Calculated properties

crystal; symmetry; method; remark; enthalpy of formation [eV/atom]
K3Ag3AsP; R3m; DFT-r2SCAN; -; -0.4
TaCrC; P3m1, trigonal; DFT-r2SCAN; -; -0.3
Ca3Pt4Zn; I4/mmm, tetragonal; DFT (LDA); doubtful: it includes the strain energy of another functional's geometry; -0.7
MgSe2; Pnnm, orthorhombic; WC; -; -0.8
Y2Ti2GeSi; P4mm, tetragonal; DFT-PBEsol; -; -0.7
ZrIrCuIn; F-43m; RPA@r²SCAN; -; -0.5
BeCuP; R-3m, rhombohedral; DFT-PBEsol; -; -0.2
HgIn2TeSe3; Cm, monoclinic; DFT-r2SCAN; -; -0.5